| Compound | Symmetry | Case | Functional | Remark | Result |
|---|---|---|---|---|---|
| Ru$_{4}$Pt | #194 | palladium-on-platinum substitution, 12.5% Pd-doped | hybrid DFT (HSE06) | doubtful: differences from other cells or methods may come from unequal k-meshes, smearings or other settings | density of states N(E) averaged over approximately E$_{F}$ ± 0.4 eV 0.727 states/eV per atom |
| SrCaPd$_{4}$Sn$_{2}$ | #187 | sodium-on-calcium substitution, on 1 of 4 sublattice sites | DFT-PBEsol | - | density of states N(E) averaged over approximately E$_{F}$ ± 0.4 eV 0.480 states/eV per atom |
| VPd | #62 | - | vdW-DF3-opt2 | - | density of states N(E) averaged over approximately E$_{F}$ ± 0.4 eV 1.294 states/eV per atom |
| CaLa$_{2}$Zn | #71 | neutral vacant calcium site, 36-atom supercell | DFT (r2SCAN) | - | density of states N(E) averaged over approximately E$_{F}$ ± 0.4 eV 1.038 states/eV per atom |
| Ba$_{2}$NiSbO$_{6}$ | #225 | - | DFT-PBEsol | - | density of states N(E) averaged over approximately E$_{F}$ ± 0.4 eV 0.413 states/eV per atom; arithmetic mean of the Voigt and Reuss shear moduli 91.25 GPa; Hill Young's modulus E$_{H}$ 228.1 GPa; elastic tensor component C$_{11}$ 257.9 GPa; elastic tensor component C$_{12}$ 98.85 GPa; elastic tensor component C$_{44}$ 100.0 GPa |
| Mg14ZrAl | Amm2 | Ag substituting for Mg (site 5 of 7), 1 in 28 | DFT-PBEsol | - | density of states N(E) averaged over approximately E$_{F}$ ± 0.4 eV 0.454 states/eV per atom |
| TlFeBr$_{3}$ | #62 | - | DFT (LDA) | - | density of states N(E) averaged over approximately E$_{F}$ ± 0.4 eV 0.812 states/eV per atom; electron spin polarization in an energy window around E$_{F}$ -99.99 %; highest spin moment of any atom 3.326 μ_B |
| Ti$_{3}$Mo$_{3}$Ge$_{2}$Si | #157 | - | OFR2 | - | density of states N(E) averaged over approximately E$_{F}$ ± 0.4 eV 0.774 states/eV per atom |
| HfZr$_{5}$C$_{5}$ | #2 | neutral vacant carbon site (site 2 of 3), 33-atom supercell | hybrid DFT (HSE06) | - | density of states N(E) averaged over approximately E$_{F}$ ± 0.4 eV 0.250 states/eV per atom |
| La$_{3}$RhAg$_{2}$In$_{3}$ | #157 | neutral indium antisite on the silver site, 27-atom supercell | DFT (r2SCAN) | - | density of states N(E) averaged over approximately E$_{F}$ ± 0.4 eV 0.781 states/eV per atom |
| Hf$_{3}$N | #182 | tin-on-hafnium substitution, on 1 of 18 sublattice sites | SCAN | - | density of states N(E) averaged over approximately E$_{F}$ ± 0.4 eV 0.501 states/eV per atom |
| TiAu2 | I4/mmm | Li substituting for Au, 1 in 18 | r2SCAN+rVV10 | - | density of states N(E) averaged over approximately E$_{F}$ ± 0.4 eV 0.526 states/eV per atom; electron spin polarization in an energy window around E$_{F}$ 42.38 %; total spin magnetic moment of the cell 4.979 μ_B; highest spin moment of any atom 0.503 μ_B |
| γ-erbium trihydride | - | neutral vacant hydrogen site (9-fold site), 24-atom supercell | DFT-PBEsol | - | density of states N(E) averaged over approximately E$_{F}$ ± 0.4 eV 0.989 states/eV per atom; electron spin polarization in an energy window around E$_{F}$ -96.79 %; total spin magnetic moment of the cell 16.6 μ_B; highest spin moment of any atom 2.711 μ_B |
| ZrTi2MoN2 | P2/m | C substituting for N (next to 4 Ti and 2 Zr), 1 in 8 | vdW-DF3-opt1 | - | density of states N(E) averaged over approximately E$_{F}$ ± 0.4 eV 0.562 states/eV per atom |
| MgScRhIn3 | Pmma | - | MS-B86bl | - | density of states N(E) averaged over approximately E$_{F}$ ± 0.4 eV 0.303 states/eV per atom |
| Hf$_{3}$Co$_{2}$CuAu$_{2}$ | #40 | - | hybrid DFT (HSE06) | - | density of states N(E) averaged over approximately E$_{F}$ ± 0.4 eV 0.457 states/eV per atom |
| Sr$_{2}$PdAg$_{3}$Sb$_{4}$ | #115 | - | HSE12 | - | density of states N(E) averaged over approximately E$_{F}$ ± 0.4 eV 0.273 states/eV per atom |
| La$_{4}$Ni$_{3}$Sb$_{8}$ | #115 | bismuth-on-antimony substitution (site 3 of 4), 6.25% Bi-doped | DFT (r2SCAN) | doubtful: the cells may differ in a second way, such as a distortion that only some of them made, so their differences needn't come from the stated change | density of states N(E) averaged over approximately E$_{F}$ ± 0.4 eV 0.567 states/eV per atom |
| Ba$_{6}$Os$_{2}$N$_{6}$O | #148 | neutral hydrogen interstitial, 30-atom supercell | DFT-PBEsol | doubtful | density of states N(E) averaged over approximately E$_{F}$ ± 0.4 eV 0.507 states/eV per atom |
| Cd$_{2}$SeTe | #129 | gallium-on-cadmium substitution (next to 1 Se and 5 Te), 12.5% Ga-doped | rev-vdW-DF2 | - | density of states N(E) averaged over approximately E$_{F}$ ± 0.4 eV 0.273 states/eV per atom |
| A15 Ta$_{3}$Au | - | germanium-on-gold substitution, on 1 of 8 sublattice sites | DFT (r2SCAN) | - | density of states N(E) averaged over approximately E$_{F}$ ± 0.4 eV 0.967 states/eV per atom |
| Ta$_{3}$Sn | #223 | silicon-on-tin substitution, on 1 of 8 sublattice sites | hybrid DFT (HSE06) | - | density of states N(E) averaged over approximately E$_{F}$ ± 0.4 eV 0.727 states/eV per atom |
| L12 Ni$_{3}$Fe | #221 | niobium-on-iron substitution, on 1 of 8 sublattice sites | vdW-DF-cx | - | density of states N(E) averaged over approximately E$_{F}$ ± 0.4 eV 0.876 states/eV per atom; electron spin polarization in an energy window around E$_{F}$ -49.34 %; total spin magnetic moment of the cell 33.24 μ_B; highest spin moment of any atom 2.976 μ_B |
| Hf$_{2}$Zr$_{2}$Al$_{2}$C$_{5}$ | #8 | iron-on-aluminum substitution (4-fold site), on 1 of 6 sublattice sites | TPSS | - | density of states N(E) averaged over approximately E$_{F}$ ± 0.4 eV 0.352 states/eV per atom |
| Ge6Si5C | Pm | P substituting for Si (site 2 of 5), 1 in 10 | DFT (LDA) | - | density of states N(E) averaged over approximately E$_{F}$ ± 0.4 eV 0.154 states/eV per atom |
| Ta2NbIr | P42/mmc | neutral Nb-on-Ir antisite, 32-atom cell | OFR2 | - | density of states N(E) averaged over approximately E$_{F}$ ± 0.4 eV 0.644 states/eV per atom |
| FeAl2 | P4/mmm | Zn substituting for Fe, 1 in 8 | DFT-PBEsol | - | density of states N(E) averaged over approximately E$_{F}$ ± 0.4 eV 0.535 states/eV per atom; electron spin polarization in an energy window around E$_{F}$ -16.73 %; total spin magnetic moment of the cell 2.476 μ_B; highest spin moment of any atom 0.931 μ_B |
| Pt$_{3}$SeTe$_{5}$ | #157 | - | hybrid DFT (HSE06) | - | density of states N(E) averaged over approximately E$_{F}$ ± 0.4 eV 0.251 states/eV per atom |
| fcc titanium | - | - | DFT (r2SCAN) | - | density of states N(E) averaged over approximately E$_{F}$ ± 0.4 eV 1.556 states/eV per atom |
| dizirconium silicide (Zr$_{2}$Si) | #140 | - | DFT-PBEsol | - | density of states N(E) averaged over approximately E$_{F}$ ± 0.4 eV 0.587 states/eV per atom |
| TiPtPd | #62 | neutral vacant palladium site, 24-atom supercell | DFT (r2SCAN) | - | density of states N(E) averaged over approximately E$_{F}$ ± 0.4 eV 0.636 states/eV per atom |
| Heusler NbRu$_{2}$Al | - | silver-on-aluminum substitution, 25% Ag-doped | r2SCAN+SOC | - | density of states N(E) averaged over approximately E$_{F}$ ± 0.4 eV 0.520 states/eV per atom |